Simulation summary

trigonal InCdGaF6 (P312, #149) by r²SCAN → average volume per atom 17.0 Å³ per atom
monoclinic C12H8AgN5O3 (C2, #5), at p = 3 GPa by LDA → effective mass of electrons 1.89 m₀